(100)-oriented Pd<sub>2</sub>PuSi<sub>2</sub> surface [I4/mmm], 8.1 Å thick film
functional: LDA
remark: not the ground state
N(E) within ~0.2 eV of E<sub>F</sub>: 2.218 states/eV per atom
spin polarization near the Fermi level: 72.05 %
maximum local spin moment: 5.330 μ_B

In6P4AsSb [C2], neutral O interstitial, 36-atom cell, from the pure elements
functional: r2SCAN
E<sub>form</sub>: -1.47 eV

Hf<sub>5</sub>Si<sub>3</sub> [P6<sub>3</sub>/mcm]
functional: WC
N(E) within ~0.4 eV of E<sub>F</sub>: 0.487 states/eV per atom

Pt<sub>4</sub>Fe [I4/m]
functional: PBEsol
S-wave velocity of the polycrystalline material: 2.118 km s⁻¹
Debye temperature (elastic): 290.9 K

ZrIBr<sub>2</sub> [Ama2], Te<sub>I</sub>, substituted fraction x = 1/8
functional: LDA
N(E) within ~0.4 eV of E<sub>F</sub>: 0.411 states/eV per atom

(110)-oriented Au<sub>4</sub>ZrSc<sub>5</sub> surface [P4/mmm], 9.3 Å thick film
functional: HSE06
N(E) within ~0.2 eV of E<sub>F</sub>: 0.670 states/eV per atom

ordered In<sub>0.625</sub>Al<sub>0.375</sub>As [Cm]
functional: r2SCAN
a: 27.54 angstrom
b-axis lattice constant: 4.200 angstrom
unit-cell edge length c: 7.278 angstrom

InAgSe<sub>2</sub> [R-3m], Sn<sub>In</sub>, substituted fraction x = 1/7
functional: AM05
remark: doubtful: it includes the strain energy of another functional's geometry
ΔE<sub>sub</sub>: 0.02 eV

PtIr [P4/nmm]
functional: r2SCAN+SOC
cell volume per atom: 14.8 Å³ per atom

SiAs, As<sub>Si</sub> (q = 0) (site 2 of 3) in a sheet, supercell of 36 atoms, under arsenic-rich conditions
functional: r2SCAN+D4
E<sub>form</sub>: 1.23 eV

(100)-oriented Sn<sub>3</sub>RhLa surface [I4mm], 9.5 Å thick film
functional: r2SCAN+D3(BJ)-ATM+SOC
N(E) within ~0.2 eV of E<sub>F</sub>: 0.468 states/eV per atom

(100)-oriented La<sub>2</sub>SbTe<sub>3</sub> surface [P4/nmm], 8.8 Å thick film
functional: LDA
ionisation energy: 4.84 eV